transition-state theory on HSE06-D3(BJ)//r²SCAN+rVV10 (no better than guessing on published processes) gives the initial uptake of SiH4 with no inhibitor on bare Si0.5Ge0.5(100), with buckled dimers (p(2×2)) versus amorphous SiO2 with 4.1 OH per nm² (precursor at 10 Pa) (remark: r2SCAN+rVV10 missed its lab check on sticking probabilities; first steps on ideal surfaces, not a film's selectivity; one patch of a glass that a learned potential made; the slab has a lower form; this approach missed its lab check on selectivity) a log10 of the uptake rate on bare SiGe over that on SiO2 (400 °C) of 9.6 and a log10 of the uptake rate on bare SiGe over that on SiO2 (500 °C) of 8.0.